* Mg4NiSTe4 in I-4: PET-OMat-S (machine-learned potential) polycrystalline shear modulus in the Voigt-Reuss-Hill approximation 8.91 GPa, E<sub>Hill</sub> 24.89 GPa, C<sub>11</sub> 47.97 GPa, C<sub>12</sub> 36.06 GPa, C<sub>13</sub> 36.90 GPa, C<sub>33</sub> 48.66 GPa
* Fe2Ru2Pt4Ni5 in Cm: PET-OMat-S (machine-learned potential) polycrystalline shear modulus in the Voigt-Reuss-Hill approximation 83.66 GPa, E<sub>Hill</sub> 215.4 GPa, ν<sub>H</sub> 0.287, polycrystalline longitudinal sound velocity 4.549 km s⁻¹, transverse sound velocity v<sub>t</sub> of the polycrystalline aggregate 2.485 km s⁻¹, Debye temperature (elastic) 350.1 K
* LaTlS2 in Imma: PBEsol polycrystalline shear modulus in the Voigt-Reuss-Hill approximation 22.34 GPa, E<sub>Hill</sub> 58.66 GPa, Γ-point frequency of the computational cell's topmost phonon branch 258.8 cm^-1, energy relative to the R-3m ordering 100.9 meV/atom, ν<sub>H</sub> 0.313, polycrystalline longitudinal sound velocity 3.621 km s⁻¹
* Ru<sub>5</sub>Ni<sub>4</sub> in I4/mmm: SevenNet-l3i5 (machine-learned potential) polycrystalline shear modulus in the Voigt-Reuss-Hill approximation 74.12 GPa, E<sub>Hill</sub> 204.1 GPa, C<sub>11</sub> 381.2 GPa, C<sub>12</sub> 201.4 GPa, C<sub>13</sub> 249.3 GPa, C<sub>33</sub> 326.8 GPa